Computed values

Crystal & Symmetry & Method & Theoretical band gap [eV] \\
\hline
GeSi2N4 & Pm & GFN1-xTB (tight binding) & 3.73 \\